the F dopant at the O site of amorphous In-Zn-O with cation ratio In:Zn = 1:1 (host O site with Zn/In/Zn/In neighbours originally at 1.95/2.07/2.08/2.14 Å, EF at CB minimum, w.r.t. ½F₂ and ½O₂) was studied in HISS (remark: a learned potential made the glass; not checked against measurements; one site in one model), where its E_f (q = +1) equals -0.81 eV.
Within r2SCAN, interstitial molecular O₂ in amorphous In-Ga-Zn-O with In:Ga:Zn of 2:1:3 (at a site beside a void where it rests at charge 0 as a triplet O2 molecule, with O bonded to Zn at 2.29 Å, and O bonded to In at 2.55 Å, Fermi level at the conduction band minimum, against O2 gas) (remark: a learned potential made the glass; not checked against measurements, and a related check on crystals missed; without dispersion; one site in one model; includes a lasting rearrangement of the glass) is found to have an E_f (q = -2) of 0.34 eV.
Ru(cyclo[CCHCHCHCH]) adsorbed on Ru(0001) precovered with 3.9 N per nm² (in-plane cell area 1.02 nm²) was studied in optB88-vdW//rev-vdW-DF2 (remark: the same calculation in rev-vdW-DF2 missed its lab check on clean surfaces; the layer rearranges into a higher form than its reference, and a lower one may exist; the search may have missed a lower arrangement of the layer), where its reaction energy of formation from solid ruthenium, gaseous CH₄ and gaseous H₂ equals 6.09 eV.
Rh(211) with adsorbed CH₂CHCHC was studied in r²SCAN+rVV10//rev-vdW-DF2 (remark: the same calculation in rev-vdW-DF2 missed its lab check; the slab's lower magnetic state isn't used), where its formation energy referenced to gas-phase CH₄ and H₂ equals 2.99 eV.
Within optB88-vdW//rev-vdW-DF2, Ir(111) with adsorbed CHCHO (remark: the same calculation in rev-vdW-DF2 missed its lab check) is found to have a formation energy referenced to gas-phase CH₄, H₂O and H₂ of 1.94 eV.
Within r²SCAN+rVV10//rev-vdW-DF2, cyclic C(C)CHCHCHCH adsorbed on the Mo(110) surface (remark: the same calculation in rev-vdW-DF2 missed its lab check) is found to have a formation energy referenced to gas-phase CH₄ and H₂ of 5.60 eV.
Within RPBE//rev-vdW-DF2, Al(N(CH3)2)Cp adsorbed on Al/Rh-terminated RhAl(110) (remark: the same calculation in rev-vdW-DF2 missed its lab check) is found to have a formation energy ΔEf with respect to solid aluminum and gaseous CH₄, NH₃ and H₂ of 7.54 eV.
Within r2SCAN, interstitial O₂ in amorphous Ga-Zn-O (Ga:Zn = 1:1) (vs. gas-phase O₂, Fermi level set to the CB edge, site by a void, relaxed structure for q = 0: triplet O₂, zero metal coordination on each O) (remark: a learned potential made the glass; not checked against measurements, and a related check on crystals missed; without dispersion; one site in one model) is found to have an E_f (q = 0) of 0.74 eV, an E_f (q = -1) of 0.13 eV and an E_f (q = -2) of -0.36 eV.
Within HSE06, an O vacancy near the interface of Hf₀.₅Zr₀.₅O₂/SiO₂ on the Si(001) substrate (2.2 Å into the amorphous SiO2 from interface 1, the upper (001) face of Si against SiO2, at a site bonded to 2 Si, Fermi level at the VBM of Si, against O2 molecules) (remark: one site in one model; not checked against measurements) is found to have an E_f (q = 0) of 5.46 eV.
the oxygen vacancy near the interface of nitridation-treated SiO₂ on the polar surfaces of 4H-SiC (1.5 Å into the amorphous SiO2 from interface 2, the C face, (000-1), of 4H-SiC against nitrided SiO2, at a site bonded to 2 Si, Fermi level at the VBM of 4H-SiC, against O2 molecules) was studied in r2SCAN (remark: one site in one model; not checked against measurements), where its E_f (q = +2) equals 5.45 eV, its E_f (q = +1) equals 5.70 eV and its E_f (q = 0) equals 5.87 eV.
CH₂NC/β-Mo₂N(001) (mixed Mo/N termination) was studied in r²SCAN+rVV10//rev-vdW-DF2 (remark: the same calculation in rev-vdW-DF2 missed its lab check; the program warned about an electronic state), where its formation energy referenced to gas-phase CH₄, NH₃ and H₂ equals 2.21 eV.
CHCHCHCCH adsorbate on Si-terminated RhSi(011) with the MnP structure (lattice axes b < a < c) was studied in optB88-vdW//rev-vdW-DF2 (remark: the same calculation in rev-vdW-DF2 missed its lab check), where its formation energy referenced to gas-phase CH₄ and H₂ equals 6.19 eV.
interstitial molecular O₂ in amorphous In-Ga-Zn-O with In:Ga:Zn of 2:3:1 (vs. gas-phase O₂, Fermi level set to the CB edge, site by a void, relaxed structure for q = 0: triplet O₂, zero metal coordination on each O) was studied in r2SCAN (remark: a learned potential made the glass; not checked against measurements, and a related check on crystals missed; without dispersion; one site in one model), where its E_f (q = 0) equals 0.70 eV and its E_f (q = -2) equals -0.16 eV.
Within HISS, an O vacancy near the interface of HfO₂/SiO₂ on the Si(110) substrate (2.5 Å into the amorphous SiO2 from interface 1, the upper (110) face of Si against SiO2, at a site bonded to 2 Si, Fermi level at the VBM of Si, against O2 molecules) (remark: one site in one model; not checked against measurements) is found to have an E_f (q = 0) of 4.64 eV.
Within rev-vdW-DF2, CHCC adsorbed on Al-terminated θ-CuAl2(001) (remark: this method missed its lab check; the surface itself rearranges) is found to have a formation energy referenced to gas-phase CH₄ and H₂ of 4.49 eV.
Within r²SCAN+rVV10//rev-vdW-DF2, SiHCl2 adsorbed on Ni/Si-terminated NiSi(111) precovered with 1.9 (Cp) per nm² (1.54 nm² cell) (remark: the same calculation in rev-vdW-DF2 missed its lab check on clean surfaces) is found to have a formation energy referenced to gas-phase HCl, SiH₄ and H₂ of -2.98 eV.
Within HISS, the nitrogen-on-oxygen substitutional defect in InGaZnO₄ (amorphous, low density, 5.53 g/cm³) (EF at CBM, vs. ½N₂ and ½O₂, original O-site coordination: 1 Zn (1.96 Å) + 2 In (2.05, 2.07 Å)) (remark: a learned potential made the glass; not checked against measurements, and a related check on crystals missed; one site in one model; includes a lasting rearrangement of the glass) is found to have an E_f (q = +1) of 6.58 eV.
Within DD-PBE0, N on O's site in amorphous In-Ga-Zn oxide (In:Ga:Zn = 10:1:1) (at an O site originally bonded to In at 2.11 Å, In at 2.18 Å, In at 2.20 Å, In at 2.44 Å, Fermi level at the conduction band minimum, against ½N2 and ½O2) (remark: a learned potential made the glass; not checked against measurements, and a related check on crystals missed; one site in one model) is found to have an E_f (q = +1) of 4.80 eV and an E_f (q = -1) of 3.97 eV.
F_O in amorphous In-Ga-Zn-O (In:Ga:Zn = 2:1:1) (O site with bond lengths of 1.99, 2.02 Å (O–Zn) and 2.15, 2.17 Å (O–In) before defect formation, εF at the CBM, μ = ½E(F₂) and ½E(O₂)) was studied in DD-PBE0 (remark: a learned potential made the glass; not checked against measurements; one site in one model), where its E_f (q = +1) equals -0.42 eV.
EtCp adsorbed on Ni-terminated δ-Ni2Si(100) (axes b < a < c) was studied in rev-vdW-DF2 (remark: this method missed its lab check), where its formation energy referenced to gas-phase CH₄ and H₂ equals 5.38 eV.
Within optB88-vdW//rev-vdW-DF2, atomic H adsorbed on Si-terminated tetragonal MoSi2(112) precovered with 3.2 CH per nm² (in-plane cell area 1.24 nm²) (remark: the same calculation in rev-vdW-DF2 missed its lab check on clean surfaces) is found to have a formation energy with H₂(g) as the reference state of -0.71 eV and an adsorption energy difference from the bare surface (positive if weaker) of -0.17 eV.
Within HSE06, interstitial O₂ in amorphous In-Zn-O (In:Zn = 1:5) (relative to O₂ in the gas phase, Fermi level at the CBM, averaged over positions next to voids) (remark: a learned potential made the glass; not checked against measurements, and a related check on crystals missed; without dispersion) is found to have an E_f (q = -1) of 0.60 eV and an E_f (q = -2) of 0.25 eV.
Within HSE06, interstitial oxygen in amorphous indium gallium oxide (In:Ga = 1:2) (site hosting a peroxide anion at net defect charge 0, cation–O distances 1.95 Å (Ga) and 2.25 Å (In) for one atom, 1.97 Å (Ga) and 2.30 Å (In) for the other, electron chemical potential at the CBM, ½O₂ reference state) (remark: a learned potential made the glass; not checked against measurements, and a related check on crystals missed; one site in one model) is found to have an E_f (q = 0) of 0.99 eV.
SiClF on the Si-terminated (110) surface of Mo₃Si was studied in r²SCAN+rVV10//rev-vdW-DF2 (remark: the same calculation in rev-vdW-DF2 missed its lab check), where its ΔE_form (ref. HF(g), SiH₄(g), HCl(g), H₂(g)) equals -2.91 eV.